DFT results

Task: estimate the Tersoff (force field) result for 15R-carborundum (+0.75% shear, axes [11-20] and [1-100]).
Answer: energy relative to the unstrained structure 0.379 meV/atom and shear stress σs 1.604 GPa